DFT results

Ba1 Ca2 Mn1 Se4 (No. 63) / hybrid DFT (HSE06) / electronic permittivity: 5.22 / refractive index: 2.28 / birefringence: 0.025 / reflectance below the gap: 0.153 / electronic polarisability: 30.6 Å³ per formula unit
Br5 In1 Sn2 (No. 140) / r2SCAN and r2SCAN+rVV10 (remark: has imaginary modes) / electronic permittivity: 6.01 / refractive index: 2.45 / birefringence: 0.202 / reflectance below the gap: 0.177 / electronic polarisability: 36.4 Å³ per formula unit / highest polar longitudinal frequency: 183 cm-1
Ge6 N8 Sr1 (No. 44) / DFT (r2SCAN) / electronic permittivity: 5.01 / ionic permittivity: 12.8 / refractive index: 2.24 / birefringence: 0.052 / reflectance below the gap: 0.146 / electronic polarisability: 27.8 Å³ per formula unit
Na2 O7 W2 (No. 36) / hybrid DFT (HSE06) / electronic permittivity: 4.02 / refractive index: 2.01 / birefringence: 0.221 / reflectance below the gap: 0.112 / electronic polarisability: 16.5 Å³ per formula unit
FeV(P2O7)2 (P1) / hybrid DFT (HSE06) / electronic permittivity: 3.52 / refractive index: 1.88 / birefringence: 0.172 / reflectance below the gap: 0.093 / electronic polarisability: 27.9 Å³ per formula unit
Ca1 Mg2 N2 (No. 164) / DFT (r2SCAN) / electronic permittivity: 5.16 / ionic permittivity: 10.5 / refractive index: 2.27 / birefringence: 0.094 / reflectance below the gap: 0.151 / electronic polarisability: 9.06 Å³ per formula unit
O9 Sc2 Te3 (No. 14) / hybrid DFT (HSE06) / electronic permittivity: 3.78 / refractive index: 1.95 / birefringence: 0.071 / reflectance below the gap: 0.103 / electronic polarisability: 24.4 Å³ per formula unit
Heusler Fe2VAl / DFT (r2SCAN) / electronic permittivity: 33.2 / ionic permittivity: 38.9 / refractive index: 5.77 / birefringence: 0.000 / reflectance below the gap: 0.496 / electronic polarisability: 9.88 Å³ per formula unit
Cu1 O3 Se1 (No. 2) / r2SCAN and HSE06 / electronic permittivity: 3.56 / ionic permittivity: 2.98 / refractive index: 1.89 / birefringence: 0.179 / reflectance below the gap: 0.094 / electronic polarisability: 7.44 Å³ per formula unit
Gd2 O5 Zr1 (No. 63) / r2SCAN and HSE06 / electronic permittivity: 3.54 / ionic permittivity: 9.37 / refractive index: 1.88 / birefringence: 0.046 / reflectance below the gap: 0.094 / electronic polarisability: 14.2 Å³ per formula unit
Sr2ZrSnO6 (P21/c) / hybrid DFT (HSE06) / electronic permittivity: 3.84 / refractive index: 1.96 / birefringence: 0.008 / reflectance below the gap: 0.105 / electronic polarisability: 15.8 Å³ per formula unit
Al1 Ba2 Mn1 S5 (No. 36) / hybrid DFT (HSE06) / electronic permittivity: 6.00 / refractive index: 2.45 / birefringence: 0.316 / reflectance below the gap: 0.177 / electronic polarisability: 32.6 Å³ per formula unit
Mn2FeF6 (P42/mnm) / hybrid DFT (HSE06) / electronic permittivity: 2.32 / refractive index: 1.52 / birefringence: 0.021 / reflectance below the gap: 0.043 / electronic polarisability: 8.45 Å³ per formula unit
Bi1 Na3 O3 (No. 217) / DFT (r2SCAN) / electronic permittivity: 3.33 / ionic permittivity: 3.33 / refractive index: 1.82 / birefringence: 0.000 / reflectance below the gap: 0.085 / electronic polarisability: 11.5 Å³ per formula unit
Bi1 O6 Sc1 Sr2 (No. 148) / hybrid DFT (HSE06) / electronic permittivity: 4.09 / refractive index: 2.02 / birefringence: 0.023 / reflectance below the gap: 0.115 / electronic polarisability: 16.8 Å³ per formula unit
F5 Ir1 (No. 15) / hybrid DFT (HSE06) / electronic permittivity: 3.06 / refractive index: 1.75 / birefringence: 0.200 / reflectance below the gap: 0.074 / electronic polarisability: 7.34 Å³ per formula unit
Cd1 Mg2 O3 (No. 164) / hybrid DFT (HSE06) / electronic permittivity: 3.64 / refractive index: 1.91 / birefringence: 0.017 / reflectance below the gap: 0.098 / electronic polarisability: 7.08 Å³ per formula unit
O12 S3 Sn2 (No. 2) / DFT (r2SCAN) / electronic permittivity: 2.95 / refractive index: 1.72 / birefringence: 0.060 / reflectance below the gap: 0.070 / electronic polarisability: 21.9 Å³ per formula unit / highest polar longitudinal frequency: 1347 cm-1
Bi2 Fe1 O6 Ti1 (No. 1) / r2SCAN+U and HSE06 / electronic permittivity: 5.81 / ionic permittivity: 35.3 / refractive index: 2.41 / birefringence: 0.109 / reflectance below the gap: 0.171 / electronic polarisability: 19.0 Å³ per formula unit
Bi1 Mg1 O3 (No. 146) / DFT (r2SCAN) / electronic permittivity: 5.08 / ionic permittivity: 15.8 / refractive index: 2.25 / birefringence: 0.128 / reflectance below the gap: 0.149 / electronic polarisability: 8.67 Å³ per formula unit
As2 F12 Pd1 (No. 2) / r2SCAN+rVV10 and HSE06 / electronic permittivity: 2.26 / ionic permittivity: 2.11 / refractive index: 1.50 / birefringence: 0.030 / reflectance below the gap: 0.041 / electronic polarisability: 13.0 Å³ per formula unit
F1 Li1 (No. 225) / hybrid DFT (HSE06) / electronic permittivity: 1.97 / refractive index: 1.40 / birefringence: 0.000 / reflectance below the gap: 0.028 / electronic polarisability: 0.92 Å³ per formula unit [observed: electronic permittivity = 2, refractive index = 1.3915 (NaCl type)]
Cu2 Ga2 S1 Se3 (No. 5) / hybrid DFT (HSE06) / electronic permittivity: 7.39 / refractive index: 2.72 / birefringence: 0.025 / reflectance below the gap: 0.213 / electronic polarisability: 27.2 Å³ per formula unit
Ca5 Ge2 N6 (No. 15) / DFT (r2SCAN) / electronic permittivity: 5.12 / ionic permittivity: 15.5 / refractive index: 2.26 / birefringence: 0.030 / reflectance below the gap: 0.150 / electronic polarisability: 27.0 Å³ per formula unit
Cl2 Cr1 (No. 58) / hybrid DFT (HSE06) / electronic permittivity: 3.28 / refractive index: 1.81 / birefringence: 0.128 / reflectance below the gap: 0.083 / electronic polarisability: 7.27 Å³ per formula unit
Ba1 F6 Pd1 (No. 148) / DFT (r2SCAN) / electronic permittivity: 2.63 / ionic permittivity: 4.93 / refractive index: 1.62 / birefringence: 0.018 / reflectance below the gap: 0.056 / electronic polarisability: 10.6 Å³ per formula unit
Ti2Ru3As2 (R3m) / hybrid DFT (HSE06) / electronic permittivity: 22.1 / refractive index: 4.70 / birefringence: 0.066 / reflectance below the gap: 0.422 / electronic polarisability: 22.0 Å³ per formula unit
Se9 Ti2 (No. 2) / r2SCAN and r2SCAN+rVV10 / electronic permittivity: 8.82 / ionic permittivity: 7.00 / refractive index: 2.97 / birefringence: 0.849 / reflectance below the gap: 0.246 / electronic polarisability: 48.7 Å³ per formula unit
Ba1 F4 Mn1 (No. 36) / hybrid DFT (HSE06) / electronic permittivity: 2.29 / refractive index: 1.51 / birefringence: 0.034 / reflectance below the gap: 0.042 / electronic polarisability: 6.85 Å³ per formula unit [observed: refractive index = 1.502 (middle principal value)]
CoSiO3 (Pbca) / r2SCAN+U and HSE06 / electronic permittivity: 3.19 / ionic permittivity: 4.57 / refractive index: 1.79 / birefringence: 0.015 / reflectance below the gap: 0.080 / electronic polarisability: 5.36 Å³ per formula unit
Ba1 O6 Te1 V1 (No. 163) / r2SCAN and HSE06 / electronic permittivity: 3.64 / ionic permittivity: 8.10 / refractive index: 1.91 / birefringence: 0.244 / reflectance below the gap: 0.097 / electronic polarisability: 15.0 Å³ per formula unit
Ag1 S1 Tl1 (No. 62) / hybrid DFT (HSE06) / electronic permittivity: 9.41 / refractive index: 3.07 / birefringence: 0.156 / reflectance below the gap: 0.258 / electronic polarisability: 12.8 Å³ per formula unit